Simulation summary

## K2Pd2PtTe4 [C2/m]
DFT-LDA results
remark: doubtful: it relaxed to a cell whose proportions differ from the given one's by over 8%
calculated band gap: 0.1 eV

## HfW2O8 [P-3m1], +1.6% biaxial strain in the (0001) plane
HSE06+D3 results
lowest optical phonon frequency at Γ (imaginary shown as negative): 60.66 cm⁻¹